Simulation summary

Substitutional Pb on the C site in 4H-SiC (P63mc) (4H, C(h) site, neutral defects at 1×10²⁰ cm⁻³, directionally averaged) was studied in PBEsol (partly with r²SCAN force constants) + T-matrix and Boltzmann transport (remark: the same calculation in r2SCAN missed its lab check; from a small supercell, whose images affect the defect strongly), where its phonon thermal conductivity k_ph at 300 K for a Casimir length of 20 nm equals 23.6 W m-1 K-1, its phonon thermal conductivity k_ph at 300 K for a Casimir length of 100 nm equals 48.7 W m-1 K-1 and its phonon thermal conductivity k_ph at 300 K for a Casimir length of 1000 nm equals 75.2 W m-1 K-1.